When InAl$_4$P$_4$Sb (space group R3m, No. 160) ((0001) biaxial strain, ε = +1%) is calculated with PET-OMAD-S (machine-learned potential), the energy relative to the unstrained cell is 2.092 meV/atom and the mean in-plane stress, positive in tension is 1.415 GPa.
We ran PET-OMat-S+D3(BJ) (machine-learned potential) on W$_2$MoSe$_6$ (space group P-6m2, No. 187) (at a pressure of 0.5 GPa) and found that its volume is 20 Å³ per atom.
When NaAc$_2$RuSe$_6$ (space group Fm-3m, No. 225) is calculated with r2SCAN (remark: not the ground state), the density is 6.804 g/cm³, the mean distance to the nearest neighbour is 2.682 Å, the lattice constant a is 10.09 Å and the mean distance from the Ru site to its 6 nearest neighbours is 2.440 Å.
When C$_{12}$H$_{11}$Cl$_3$CoN$_6$ (space group P-1, No. 2) (at a pressure of 2 GPa) is calculated with r²SCAN+rVV10, the net moment is 0.1 μB per atom.
We ran HSE06 on YNi (space group P6$_3$/mmc, No. 194) and found that its density of states within about 0.2 eV of the Fermi level is 0.359 states/eV per atom.
When Rb2TeSeS4 (space group P1) (+2.4% uniaxial strain along [001]) is calculated with PBEsol, the energy relative to the unstrained cell is 0.603 meV/atom and the uniaxial stress, positive in tension is 0.254 GPa.
We ran r²SCAN+D3(BJ) on C8H7NO2 (space group P21) (at 0.5 GPa) (remark: without LO-TO splitting) and found that its top optical phonon is 3415 cm⁻¹.
When PtPdTe$_3$Se (space group P3m1, No. 156) is calculated with vdW-DF3-opt2, the energy of formation is -0.3 eV per atom.